DFT results

- lone H atom on a substrate-free monolayer of hexagonal BN with one vacant B site, landing-site geometry: RPBE-D3(0) on r²SCAN+rVV10 geometries magnitude of the strongest oppositely oriented atomic moment, PAW-sphere integration 0.53 μ_B, largest local magnetic moment (magnitude, within the PAW sphere) 0.53 μ_B
- one HCl molecule on free-standing graphene with a six-atom pore (one ring), chemisorbed in dissociated form: rev-vdW-DF2 on r²SCAN+rVV10 geometries (remark: one such state, which may not be the lowest) magnitude of the strongest oppositely oriented atomic moment, PAW-sphere integration 0.50 μ_B, largest local magnetic moment (magnitude, within the PAW sphere) 0.50 μ_B